DFT-r2SCAN run on amorphous gallium zinc oxide with an atomic Ga:Zn ratio of 5:1, Ga atom (bonded to 4 O; 3.78 Å from the defect) at an O vacancy holding one H (charge +1; as H on metal; the missing O was bonded to 3 Ga; nearest metals Ga at 1.7 Å, Ga at 1.8 Å, Ga at 2.6 Å, Ga at 3.3 Å and Ga at 3.4 Å) (remark: not checked against measurements; a learned potential made the glass; includes a lasting rearrangement of the glass; without the cell's charged background, about 0.2 eV higher per unit of positive charge; with the core hole its sign may differ) finished: initial-state Ga 1s binding-energy shift (relative to its element's mean in the defect-free film) = 0.58 eV, initial-state Ga 1s binding-energy shift (relative to the same atom without the defect) = 0.18 eV
DFT-r2SCAN run on amorphous InGaZnO_x (In/Ga/Zn molar ratio 1/4/1), Ga atom (bonded to 5 O; 2.88 Å from the defect) at interstitial H (charge -1; as a hydroxyl; nearest metals Ga at 2.5 Å, Ga at 2.5 Å, Ga at 2.7 Å, Ga at 2.9 Å and Zn at 2.9 Å) (remark: not checked against measurements; a learned potential made the glass; metals trap two of the electrons, and in HSE06 such forms are almost never as stable as charge +1; includes a lasting rearrangement of the glass; without the cell's charged background, about 0.2 eV higher per unit of positive charge; with the core hole its sign may differ) finished: initial-state Ga 1s binding-energy shift (relative to its element's mean in the defect-free film) = -0.06 eV, initial-state Ga 1s binding-energy shift (relative to the same atom without the defect) = -0.09 eV